Calculations on K2HgGeSe4(110) surface in I-42m with DFT (r2SCAN) (remark: may be polar) yield a γ_surf of 0.7 J m⁻².
Calculations on TiV5(101) surface in P-1 with DFT (r2SCAN) yield a γ_surf of 2.4 J m⁻².